Computed values

Q: What does DFT-LDA give for NbReSSe3 (P3m1)?
A: The formation energy per atom is -0.6 eV per atom.

Q: What does r2SCAN+D3(BJ) give for rhombohedral BAl3AsSb3 (#160) (remark: doubtful: it includes the strain energy of another functional's geometry)?
A: The formation energy per atom is 0.0 eV per atom.